DFT results

Calculations on a La dopant on a C site (LaC) in 4H-SiC (4H, C(h) site, q = -1, La off-site after relaxation) with GGA-PBEsol (remark: from a small supercell, whose images affect the defect strongly) yield a shortest La–Si distance among the neighbors of La and of its initial site of 2.60 Å, a stretching constant k(La–Si) for the nearest Si among atoms neighboring La or its starting site of 9.0 eV/Å², an interatomic distance from La to each of its 2 nearest C among the neighbours of La and of its original site of 2.62 Å, a k_stretch(La–C) for the 2 nearest C neighbouring La or its starting site of 2.1 eV/Å², a La–Si distance for the 2nd to 3rd nearest Si atoms among the neighbors of La and of its initial site of 2.69 Å and a k_stretch(La–Si) for the 2nd–3rd nearest Si neighbouring La or its starting site of 7.8 eV/Å².